According to PET-OMat-S (machine-learned potential), moissanite-6H (silicon carbide) (initial space group P63mc, form 2) has an energy relative to the P3m1 structure of -540.9 meV/atom.